First-principles data

gas-phase protolysis NiH(tmeda)Cl + H2 → NiH2(tmeda) + HCl, tmeda: tetramethylethylenediamine by collision-limit rate theory on r²SCAN-D4//ωB97X-D3(BJ) (remark: the same calculation in ωB97M-V missed its lab check on rates; no saddle was found, and the real rate may be far lower; a ground state's spin is unsure; needs a change of spin, so may be far slower) => log10 k (upper bound, k in cm³ molecule⁻¹ s⁻¹, triplet path, high-pressure limit, 100 °C) -25.4, log10 k (upper bound, k in cm³ molecule⁻¹ s⁻¹, triplet path, high-pressure limit, 200 °C) -22.0, log10 k (upper bound, k in cm³ molecule⁻¹ s⁻¹, triplet path, high-pressure limit, 300 °C) -19.7, log10 k (upper bound, k in cm³ molecule⁻¹ s⁻¹, triplet path, high-pressure limit, 400 °C) -18.1
metathesis reaction TaHCl₄ + BH₃ → TaH₂Cl₃ + BH₂Cl in the gas phase by collision-limit rate theory on PBE0-D3(BJ)//ωB97X-D3(BJ) (remark: not checked against measurements; no saddle was found, and the real rate may be far lower; the pair may be trapped as a complex) => upper-bound log₁₀[k∞(100 °C)/(cm³ molec⁻¹ s⁻¹)] -14.7, upper-bound log₁₀[k∞(200 °C)/(cm³ molec⁻¹ s⁻¹)] -13.3, upper-bound log₁₀[k∞(300 °C)/(cm³ molec⁻¹ s⁻¹)] -12.5, upper-bound log₁₀[k∞(400 °C)/(cm³ molec⁻¹ s⁻¹)] -11.8
homogeneous gas-phase abstraction Al(CH₃CH(CH₃)O)(CH₃)₂ + NH₂ ⟶ Al(CH₃C(CH₃)O)(CH₃)₂ + NH₃ by collision theory for hard spheres 5 Å across (remark: not checked against measurements; no saddle was found, and the real rate may be far lower) => upper-bound log₁₀[k∞(100 °C)/(cm³ molec⁻¹ s⁻¹)] -9.2, upper-bound log₁₀[k∞(200 °C)/(cm³ molec⁻¹ s⁻¹)] -9.2, upper-bound log₁₀[k∞(300 °C)/(cm³ molec⁻¹ s⁻¹)] -9.1, upper-bound log₁₀[k∞(400 °C)/(cm³ molec⁻¹ s⁻¹)] -9.1
the gas-phase protolysis NiCl2 + CH3CH2OH → Ni(CH3CH2O)Cl + HCl by collision-limit rate theory on ωB97M-V//ωB97X-D3(BJ) (remark: this method missed its lab check on rates; no saddle was found, and the real rate may be far lower) => upper-bound log₁₀[k∞(100 °C)/(cm³ molec⁻¹ s⁻¹)] -16.8, upper-bound log₁₀[k∞(200 °C)/(cm³ molec⁻¹ s⁻¹)] -15.2, upper-bound log₁₀[k∞(300 °C)/(cm³ molec⁻¹ s⁻¹)] -14.2, upper-bound log₁₀[k∞(400 °C)/(cm³ molec⁻¹ s⁻¹)] -13.4
protonolysis reaction IrCl(CO)₃ + (CH₃)₂NNH₂ → Ir(CH₃N(CH₃)NH)(CO)₃ + HCl in the gas phase by collision-limit rate theory on PBE0-D3(BJ)//ωB97X-D3(BJ) (remark: the same calculation in ωB97M-V missed its lab check on rates; no saddle was found, and the real rate may be far lower) => upper-bound log₁₀[k∞(100 °C)/(cm³ molec⁻¹ s⁻¹)] -21.0, upper-bound log₁₀[k∞(200 °C)/(cm³ molec⁻¹ s⁻¹)] -18.9, upper-bound log₁₀[k∞(300 °C)/(cm³ molec⁻¹ s⁻¹)] -17.5, upper-bound log₁₀[k∞(400 °C)/(cm³ molec⁻¹ s⁻¹)] -16.5
the gas-phase protolysis HfF4 + CH3CH2OH → Hf(CH3CH2O)F3 + HF by collision-limit rate theory on CCSD(T)//ωB97X-D3(BJ) (remark: the same calculation in ωB97M-V missed its lab check on rates; no saddle was found, and the real rate may be far lower) => upper-bound log₁₀[k∞(100 °C)/(cm³ molec⁻¹ s⁻¹)] -12.4, upper-bound log₁₀[k∞(200 °C)/(cm³ molec⁻¹ s⁻¹)] -11.8, upper-bound log₁₀[k∞(300 °C)/(cm³ molec⁻¹ s⁻¹)] -11.4, upper-bound log₁₀[k∞(400 °C)/(cm³ molec⁻¹ s⁻¹)] -11.1
the gas-phase insertion ScCp2Cl + SiCl2 → Sc(SiCl3)Cp2 by collision-limit rate theory on ωB97M-V//ωB97X-D3(BJ) (remark: this method missed its lab check on rates; no saddle was found, and the real rate may be far lower; may be far slower at low pressure; the bond is only partly broken in the product) => upper-bound log₁₀[k∞(100 °C)/(cm³ molec⁻¹ s⁻¹)] -9.6, upper-bound log₁₀[k∞(200 °C)/(cm³ molec⁻¹ s⁻¹)] -9.5, upper-bound log₁₀[k∞(300 °C)/(cm³ molec⁻¹ s⁻¹)] -9.5, upper-bound log₁₀[k∞(400 °C)/(cm³ molec⁻¹ s⁻¹)] -9.5
gas-phase ligand exchange ScCp2Cl + GeH4 → ScHCp2 + GeH3Cl by collision-limit rate theory on r²SCAN-D4//ωB97X-D3(BJ) (remark: not checked against measurements; no saddle was found, and the real rate may be far lower) => upper-bound log₁₀[k∞(100 °C)/(cm³ molec⁻¹ s⁻¹)] -30.8, upper-bound log₁₀[k∞(200 °C)/(cm³ molec⁻¹ s⁻¹)] -26.1, upper-bound log₁₀[k∞(300 °C)/(cm³ molec⁻¹ s⁻¹)] -23.0, upper-bound log₁₀[k∞(400 °C)/(cm³ molec⁻¹ s⁻¹)] -20.8
metathesis reaction InH₂F + AlH₃ → InH₃ + AlH₂F in the gas phase by collision theory for hard spheres 5 Å across (remark: not checked against measurements; no saddle was found, and the real rate may be far lower) => upper-bound log₁₀[k∞(100 °C)/(cm³ molec⁻¹ s⁻¹)] -9.4, upper-bound log₁₀[k∞(200 °C)/(cm³ molec⁻¹ s⁻¹)] -9.3, upper-bound log₁₀[k∞(300 °C)/(cm³ molec⁻¹ s⁻¹)] -9.3, upper-bound log₁₀[k∞(400 °C)/(cm³ molec⁻¹ s⁻¹)] -9.2
metathesis reaction NbHF₄ + BH₃ → NbH₂F₃ + BH₂F in the gas phase by collision-limit rate theory on PBE0-D3(BJ)//ωB97X-D3(BJ) (remark: not checked against measurements; no saddle was found, and the real rate may be far lower) => upper-bound log₁₀[k∞(100 °C)/(cm³ molec⁻¹ s⁻¹)] -11.7, upper-bound log₁₀[k∞(200 °C)/(cm³ molec⁻¹ s⁻¹)] -11.0, upper-bound log₁₀[k∞(300 °C)/(cm³ molec⁻¹ s⁻¹)] -10.6, upper-bound log₁₀[k∞(400 °C)/(cm³ molec⁻¹ s⁻¹)] -10.3
the gas-phase ligand exchange Sc(CH3)2Br + Al(CH3)3 → Sc(CH3)3 + Al(CH3)2Br by collision-limit rate theory on CCSD(T)//ωB97X-D3(BJ) (remark: not checked against measurements; no saddle was found, and the real rate may be far lower; the pair may be trapped as a complex) => upper-bound log₁₀[k∞(100 °C)/(cm³ molec⁻¹ s⁻¹)] -18.5, upper-bound log₁₀[k∞(200 °C)/(cm³ molec⁻¹ s⁻¹)] -16.4, upper-bound log₁₀[k∞(300 °C)/(cm³ molec⁻¹ s⁻¹)] -15.0, upper-bound log₁₀[k∞(400 °C)/(cm³ molec⁻¹ s⁻¹)] -14.0
gas-phase oxidative addition CoCp(CO) + GeH4 → CoH(GeH3)Cp(CO) by collision-limit rate theory on PBE0-D3(BJ)//ωB97X-D3(BJ) (remark: the same calculation in ωB97M-V missed its lab check on rates; no saddle was found, and the real rate may be far lower; needs a change of spin, so may be far slower; may be far slower at low pressure) => upper limit of log10 of the reaction rate constant in cm³ per molecule per second (S = 0 pathway, 100 °C, P → ∞) -9.5, upper limit of log10 of the reaction rate constant in cm³ per molecule per second (S = 0 pathway, 200 °C, P → ∞) -9.5, upper limit of log10 of the reaction rate constant in cm³ per molecule per second (S = 0 pathway, 300 °C, P → ∞) -9.5, upper limit of log10 of the reaction rate constant in cm³ per molecule per second (S = 0 pathway, 400 °C, P → ∞) -9.6
metathesis reaction AlH(C₂H₅)(CH₃) + Zn(C₂H₅)₂ → AlH(C₂H₅)₂ + Zn(C₂H₅)(CH₃) in the gas phase by collision-limit rate theory on ωB97M-V//ωB97X-D3(BJ) (remark: not checked against measurements; no saddle was found, and the real rate may be far lower) => upper-bound log₁₀[k∞(100 °C)/(cm³ molec⁻¹ s⁻¹)] -9.7, upper-bound log₁₀[k∞(200 °C)/(cm³ molec⁻¹ s⁻¹)] -9.7, upper-bound log₁₀[k∞(300 °C)/(cm³ molec⁻¹ s⁻¹)] -9.7, upper-bound log₁₀[k∞(400 °C)/(cm³ molec⁻¹ s⁻¹)] -9.7
gas-phase ligand-exchange reaction Ta(N(CH₃)₂)5 + Al(CH₃)₃ → Ta(N(CH₃)₂)4(CH₃) + Al(N(CH₃)₂)(CH₃)₂ by collision-limit rate theory on ωB97M-V//ωB97X-D3(BJ) (remark: not checked against measurements; no saddle was found, and the real rate may be far lower) => upper-bound log₁₀[k∞(100 °C)/(cm³ molec⁻¹ s⁻¹)] -9.6, upper-bound log₁₀[k∞(200 °C)/(cm³ molec⁻¹ s⁻¹)] -9.5, upper-bound log₁₀[k∞(300 °C)/(cm³ molec⁻¹ s⁻¹)] -9.5, upper-bound log₁₀[k∞(400 °C)/(cm³ molec⁻¹ s⁻¹)] -9.5
the gas-phase ligand exchange ZrH2F2 + AlH3 → ZrH3F + AlH2F by collision-limit rate theory on ωB97M-V//ωB97X-D3(BJ) (remark: not checked against measurements; no saddle was found, and the real rate may be far lower; the pair may be trapped as a complex) => upper-bound log₁₀[k∞(100 °C)/(cm³ molec⁻¹ s⁻¹)] -16.4, upper-bound log₁₀[k∞(200 °C)/(cm³ molec⁻¹ s⁻¹)] -14.8, upper-bound log₁₀[k∞(300 °C)/(cm³ molec⁻¹ s⁻¹)] -13.8, upper-bound log₁₀[k∞(400 °C)/(cm³ molec⁻¹ s⁻¹)] -13.0